TiWAl6 (space group C2/m) was studied in DFT (r2SCAN), where its D(E) averaged from about 0.2 eV below to about 0.2 eV above E_F equals 0.189 states/eV per atom.
Fe4IrNiSi2 (space group P-4m2) was studied in TM, where its D(E) averaged from about 0.2 eV below to about 0.2 eV above E_F equals 0.635 states/eV per atom, its spin polarization near the Fermi level equals -17.74 % and its maximum site-projected spin moment equals 2.711 μ_B.